Calculated properties

crystal & symmetry & system & functional & remark & result \\
\hline
cubic boron nitride & - & iridium substitutional on boron & DD-RSH-CAM & spin-orbit coupling matters here, and is left out; less sure for a partly filled d or f shell & (+2/+1) CTL above the VBM 2.00 eV; (+2/+1) CTL below the CBM 4.54 eV; (+1/0) CTL above the VBM 3.19 eV; (+1/0) CTL below the CBM 3.35 eV; (0/-1) CTL above the VBM 4.12 eV; (0/-1) CTL below the CBM 2.42 eV \\
a-GaZnO (Ga:Zn = 1:1) & - & Ga atom (neighbours O at 1.83, 1.89 and 1.90 Å; H at 1.62 Å; nearest metal Zn at 2.85 Å; 1.62 Å from the defect) at an O vacancy holding one H (charge +1; as H on metal; the missing O was bonded to 2 Ga and 2 Zn; nearest metals Ga at 1.8 Å, Ga at 2.1 Å, Zn at 2.4 Å, Zn at 2.4 Å and Zn at 3.5 Å) & r2SCAN & not checked against measurements; a learned potential made the glass; without the cell's charged background, about 0.2 eV higher per unit of positive charge; with the core hole its sign may differ & initial-state gallium 1s core-electron binding energy minus its mean value in the film without defects 0.40 eV; initial-state chemical shift of the Ga 1s XPS binding energy from the same atom's defect-free value 0.29 eV \\
MoSi2 thermal ALD using Mo(C6H6)2 as the first precursor and SiH2I2 as the second, on the Mo/Si-terminated tetragonal MoSi2(110) substrate & - & doses: 10 Pa for 2 s then 100 Pa for 10 s, with 5 s purges & a mean-field microkinetic model on rev-vdW-DF2 (worse than guessing on published processes) & this model missed its lab check; the model has no sink for the precursor's carbon, so any that stays limits growth; no growth of MoSi2, with solid C favoured; that may be false, as this functional puts deposition too far uphill & net growth per cycle (GPC) of Mo at 300 °C 0.00 atoms/nm²; net growth per cycle (GPC) of Si at 300 °C 0.00 atoms/nm²; net growth per cycle (GPC) of Mo at 400 °C 0.00 atoms/nm²; net growth per cycle (GPC) of Si at 400 °C 0.00 atoms/nm² \\
a shorted capacitor of polar (Pca21) Hf0.5Zr0.5O2 (001) between Mo(110) electrodes & - & 8 cation planes thick, ordered alloy, bcc Mo strained to fit the film, single domain, polarization counted from cubic fluorite, with In in place of all the outermost cations and 1/2 O removed for each outermost cation at its top interface, polarized away from the top interface & PBEsol on r2SCAN+rVV10 geometries & not checked against measurements; an interface reacted & change in conduction band offset at the top electrode relative to the stoichiometric interface 1.62 eV \\
amorphous In-Ga oxide (In:Ga = 1:2) & - & O atom (bonded to 1 In and 2 Ga at 1.84 to 2.16 Å), defect-free, quenched sample 8 & r2SCAN & such values missed their lab check; a learned potential made the glass & nuclear quadrupole coupling constant C_Q of ¹⁷O 5.49 MHz; ηQ 0.07 \\
zinc telluride & - & tin substitutional on zinc, neutral, off-site Sn, vacancy–interstitial-like, defect concentration 1×10²⁰ cm⁻³ & r2SCAN + T-matrix and Boltzmann transport & this method missed its lab check & average inverse relaxation time for phonon-defect scattering at 0.5 THz (force-constant change ΔK only) 0.39 ns⁻¹; average inverse relaxation time for phonon-defect scattering at 1 THz (force-constant change ΔK only) 15 ns⁻¹; average inverse relaxation time for phonon-defect scattering at 1.5 THz (force-constant change ΔK only) 75 ns⁻¹; average inverse relaxation time for phonon-defect scattering at 2 THz (force-constant change ΔK only) 77 ns⁻¹ \\
a shorted capacitor of wurtzite ZnO (0001) between N-ended HfN(111) electrodes & - & 8 cation planes thick, rock-salt HfN strained to fit the film, abrupt single-domain model & r2SCAN+rVV10 & not checked against measurements; an electrode reconstructed; sensitive to the k-mesh; carriers spilled into the film in r2SCAN+rVV10, so barriers and fields reflect a pinned band edge, not the interface & electric field in the film perpendicular to the interfaces (positive in the polarisation direction) 5.1 MV/cm \\
a-In–Ga–Zn–O with cation ratio In:Ga:Zn = 1:4:1 & - & H atom (neighbours Ga at 1.76 Å (which has 3 O), Ga at 1.77 Å (3 O); nearest O at 2.67 and 2.69 Å) at an O vacancy holding one H (charge +1; as H on metal; the missing O was bonded to 3 Ga; nearest metals Ga at 1.8 Å, Ga at 2.0 Å, Ga at 2.5 Å, Ga at 3.4 Å and In at 3.6 Å) & LAK on r2SCAN geometries & such values missed their lab check, which had only other elements; a learned potential made the glass & ²H QCC (C_Q) 0.058 MHz; ηQ 0.43 \\
α-cristobalite SiO2(101) with a surface NH2 density of 4.9 nm⁻² & - & band of the twist of NH2 bonded to Hf and Si (the higher in wavenumber of 2 such; one mode per cell) at the reacting site after the step N-H* + HfCl4 → N-HfCl3* + HCl, in-plane cell area of 1.6 nm² & HSE06-D3(BJ) & not checked against measurements; one of several forms of this termination; the product may have lower forms & IR band intensity per simulation cell (electric field along the surface normal) 6.5 km/mol \\
amorphous In-Ga-Zn oxide (In:Ga:Zn = 3:2:1) & - & Ga atom (bonded to 5 O; 3.46 Å from the defect) at an O vacancy with one H 2.4 Å away (charge -1; as H on metal; the missing O was bonded to 1 In, 1 Ga and 2 Zn; the metals nearest to the vacant site are In at 1.7 Å, In at 1.9 Å, Ga at 2.5 Å, In at 2.5 Å and In at 3.4 Å) & r2SCAN & such values missed their lab check; a learned potential made the glass; it may ionize in a larger cell; metals trap two of the electrons, and in HSE06 such forms are almost never as stable as charge +1 & C_Q (e²qQ/h) of ⁷¹Ga 14.1 MHz; ηQ 0.18 \\
Mo(CH2CHCHCH2)(CH2CHCCH2)(a) → Mo(CH2CHCHCH2)(a) + CH2CHCCH2(a) on the molybdenum (110) surface & - & - & rev-vdW-DF2 & - & TS Mo···C distance (bond cleavage) 2.54 angstrom; imaginary frequency of the transition state (magnitude, rigid slab) 224 cm-1; Bader charge on the adsorbate in the transition state (net) -2.17 e; zero-point energy contribution to the forward activation barrier -0.03 eV \\
Mn_1 on Ir(110) & - & - & transition-state theory on PBEsol & the same calculation in r2SCAN+rVV10 missed its lab check on barriers & single-path hopping rate in the second most favourable direction at 25 °C 1.9e-11 s⁻¹; single-path hopping rate in the second most favourable direction at 100 °C 8.9e-07 s⁻¹; single-path hopping rate in the second most favourable direction at 250 °C 0.19 s⁻¹; single-path hopping rate in the second most favourable direction at 400 °C 170 s⁻¹ \\
reaction in which HO2⁻ in water oxidizes the silicon–silicon bond of the Si model cluster SiF3-SiH2SiH3 & - & with 3 extra water molecules treated explicitly, 1 mol L⁻¹ etchant, oxidation via a multistep mechanism & DLPNO-CCSD(T)/CBS//B3LYP-D4 plus ωB97M-V/SMD solvation & this method missed its lab check & G(reactant complex) − G(separated reactants) at 25 °C 21.1 kJ mol⁻¹; ΔG for forming the first intermediate, an adduct, from the separate reactants at 25 °C -59.0 kJ mol⁻¹; Gibbs free energy change from the free reactants to the second transition state (formation of the Si–O bond and 3 hydrogen transfers) at 25 °C 16.7 kJ mol⁻¹; Gibbs free energy of the second intermediate (adduct) relative to the separated reactants at 25 °C -25.3 kJ mol⁻¹; ΔG(TS3, Si–O cleavage) vs. separated reactants at 25 °C -28.0 kJ mol⁻¹; Gibbs free energy of the third intermediate (adduct) relative to the separated reactants at 25 °C -56.2 kJ mol⁻¹ \\
alpha-quartz GeO2 & P3121 & Hf on Ge's site next to P on Ge's site, charge 0, spin 1/2, about C1 symmetry, nucleus: Hf with 5 O at 1.92 to 2.23 Å, part of the defect, 4.63 Å from the atom with the most spin & DD-PBE0 on HSE06 geometries & this charge is never the stable one; the isotropic part lacks core polarization & ¹⁷⁷Hf isotropic hyperfine parameter a_iso 6.07 MHz; ¹⁷⁷Hf dipolar HFC A_dip (A∥ = A_iso + 2A_dip) 0.59 MHz \\
reaction of adsorbed AlH3 with adsorbed CuI to form adsorbed AlH3I and an adsorbed copper atom on Al/Cu-terminated θ-CuAl2(101) & - & - & harmonic transition-state theory on RPBE//rev-vdW-DF2 & further bonds break past the saddle & log10 of the site-normalized forward rate constant in s⁻¹ at unit coverages, 200 °C 9.0; log10 of the site-normalized forward rate constant in s⁻¹ at unit coverages, 300 °C 9.6; log10 of the site-normalized forward rate constant in s⁻¹ at unit coverages, 400 °C 10.0; 300 °C reverse rate constant per site at unit coverages, log10(k/s⁻¹) 10.9 \\
the reaction Cu(hfac)(cod)* + O* → Cu(hfac)* + cyclo[CH(O)CH2CH2CHCHCH2CH2CH]* on Cu(111) & - & cod: 1,5-cyclooctadiene, hfac: hexafluoroacetylacetonate & harmonic transition-state theory on optB88-vdW//rev-vdW-DF2 & the same calculation in rev-vdW-DF2 missed its lab check on barriers; the saddle is only one stage's, and another may be higher; the barrier may be far too high, as the path may not begin at the reactant's lowest pose; DFT didn't follow the whole path & log10 of the site-normalized forward rate constant in s⁻¹ at unit coverages, 200 °C -0.8; log10 of the site-normalized forward rate constant in s⁻¹ at unit coverages, 300 °C 1.4; log10 of the site-normalized forward rate constant in s⁻¹ at unit coverages, 400 °C 2.9; 300 °C reverse rate constant per site at unit coverages, log10(k/s⁻¹) 4.4 \\
hafnon (hafnium(IV) silicate) & - & complex formed by antisite silicon on the hafnium sublattice and interstitial hydrogen, q = +2, S = 1/2, approximately C1 symmetry & r2SCAN on HSE06 geometries & - & combined contribution of all hydrogen atoms to the net spin magnetisation 0.00 electrons; combined contribution of all hafnium atoms to the net spin magnetisation -0.02 electrons; combined contribution of all oxygen atoms to the net spin magnetisation 1.03 electrons; combined contribution of all silicon atoms to the net spin magnetisation -0.02 electrons \\
surface reaction SiCl4(ads) → SiCl3(ads) + Cl(ads) on Ni/Si-terminated NiSi(111) initially covered with CH2CHCH2 at 1.7 per nm² & - & in-plane cell area 1.16 nm² & harmonic transition-state theory on RPBE//rev-vdW-DF2 & DFT didn't follow the whole path; may be too fast, as any rise to the separated fragments isn't counted & log10(sr) at 300 °C, with sr the reactive sticking coefficient without blocking by the layer -13.3 \\
a-InGaO (In:Ga = 3:1) & - & O atom (bonded to 4 In; 3.57 Å from the defect) at an O vacancy holding one H (charge +1; as H on metal; the missing O was bonded to 4 In; nearest metals In at 2.2 Å, In at 2.3 Å, In at 2.3 Å, In at 2.4 Å and In at 3.6 Å) & LAK on r2SCAN geometries & such values missed their lab check; a learned potential made the glass & nuclear quadrupole coupling constant C_Q of ¹⁷O 2.11 MHz \\
aluminium nitride & - & complex formed by a boron substitutional on aluminum and a boron substitutional on aluminum, charge +1, spin 1/2, about C1 symmetry, nucleus: Al with 4 N at 1.88 to 1.93 Å, 4.29 Å from the atom with the most spin & HSE06 & the isotropic part lacks core polarization & aluminum-27 A-tensor principal value closest to zero 13.0 MHz; principal ²⁷Al hyperfine coupling of second-largest magnitude 13.0 MHz; principal ²⁷Al hyperfine coupling of largest magnitude 21.2 MHz \\
RuAl & Pm-3m & C-O pair (interstitial C and interstitial O), CsCl type structure, 108-site supercell, 3.07 Å apart, sharing no host neighbours, C beside 2 Al and 4 Ru, O beside 2 Al and 2 Ru & r2SCAN & not checked against measurements & binding energy (positive for attraction) -0.276 eV \\
anatase TiO2 & I41/amd & Sc on Ti's site, charge 0, spin 1/2, about C2v symmetry, nucleus: O with 2 Ti at 2.09 Å and 1 Sc at 2.24 Å, with the most spin & HSE06 & a lower, rearranged state exists & p-projected spin magnetization within the atom's PAW sphere 0.702 electrons \\
reaction in which ClO⁻ in water oxidizes the silicon–silicon bond of the Si model cluster Si(SiH3)2F-SiH3 & - & with 3 more explicit water molecules and 1 mol dm⁻³ etchant, oxidation in more than one step, not the most favourable route found & PBE0-D3(BJ)/SMD//B3LYP-D4 & this method missed its lab check; rough, as a constrained structure stands in for a saddle; only the oxidant's O transfer was searched, and its Cl transfer may be much faster & Gibbs free energy of activation ΔG‡ at 25 °C for the greatest climb from the reactants or any previously reached minimum 45.1 kJ mol⁻¹ \\
non-crystalline ZnSnO3 & - & reaction Sn-O + H2O → Sn-OH + H-O of one molecule with one Sn-O bond, min. found across such bonds & r2SCAN on r2SCAN+rVV10 geometries & barely checked against measurements; a learned potential made the glass; probably about 0.2 eV too low, to judge by coupled cluster on molecules; the search is unsure in glasses with a metal; the molecule may have easier ways to react; the attacked bond doesn't fully break & TS energy (relative to the isolated molecule and bare glass) 0.51 eV \\